Calculated properties

Rb2KUF6 (#14) by r2SCAN+U => V/N 21.1 Å^3/atom
Sc2HfRh3Ge3 (Amm2) by r2SCAN => minimum rhodium–germanium bond distance d_min 2.52 Å, minimum scandium–germanium bond distance d_min 2.76 Å, minimum hafnium–germanium bond distance d_min 2.78 Å
K2TlBr3 (Immm) by r2SCAN + SOC => energy separation of the spin-split valence bands 0.00 meV, spin-splitting parameter α of the valence band 0.00 eV Å, magnitude of the conduction-band spin splitting 0.00 meV, SOC-induced spin-splitting parameter α (conduction band) 0.00 eV Å
CsIn2VCl6 (#14) by r2SCAN+U+rVV10 => principal component of the electric field gradient at the cesium site 9.86 ×10²¹ V/m², Cs quadrupolar asymmetry parameter η_Q 0.09, absolute value of eQV_zz/h at the cesium nucleus 0.818 MHz, highest Cs NQR frequency 0.175 MHz, principal component of the electric field gradient at the indium site 3.44 ×10²¹ V/m², In quadrupolar asymmetry parameter η_Q 0.57
LaCu2Zn4 (#139) by r2SCAN => interband part of Im ε(ω) at a photon energy of 0.5 eV 40, interband part of Im ε(ω) at a photon energy of 0.75 eV 35, interband part of Im ε(ω) at a photon energy of 1 eV 22, interband part of Im ε(ω) at a photon energy of 1.25 eV 39, interband part of Im ε(ω) at a photon energy of 1.5 eV 36, interband part of Im ε(ω) at a photon energy of 2 eV 23
Sr2Pt4AgSi3 (#115) by r2SCAN => mean Sr Bader volume 17.0 Å³, mean Pt Bader volume 24.6 Å³, mean Ag Bader volume 17.8 Å³, mean Si Bader volume 13.6 Å³
ZrCu5Al7 (#44) by r2SCAN => absorptive part ε_2 of the interband dielectric function averaged from 800 to 2500 nm 42
Ca2Zn2Al3 (C2/m) by r2SCAN => stiffness coefficient c46 -6.5 GPa
VRh5Zn2 (I4/mmm) by r2SCAN => principal component of the electric field gradient at the vanadium site -1.27 ×10²¹ V/m², V quadrupolar asymmetry parameter η_Q 0.00, absolute value of eQV_zz/h at the vanadium nucleus 1.60 MHz, highest V NQR frequency 0.343 MHz, principal component of the electric field gradient at the zinc site -1.14 ×10²¹ V/m², Zn quadrupolar asymmetry parameter η_Q 0.00
Ti3Rh (Cmcm) by r2SCAN => ρ × λ (worst axis) 21.9 ×10⁻¹⁶ Ω m²
HfZnIn2 (#123) by r2SCAN => unscreened Drude ħω_p 5.59 eV, energy of the lowest-lying plasmon 12.90 eV, solar energy absorption of an opaque layer 42 %, light transmittance τ_v of a 10 nm layer 14 %, width of the photon-energy range with hyperbolic dispersion 0.00 eV, absorptive part ε_2 of the interband dielectric function averaged from 800 to 2500 nm 14
Cs2Cr2UO9(NO3)2 (P-1) by r2SCAN => mean Cs Bader volume 37.0 Å³, mean Cr Bader volume 7.3 Å³, mean U Bader volume 14.6 Å³, mean N Bader volume 5.7 Å³, mean O Bader volume 17.2 Å³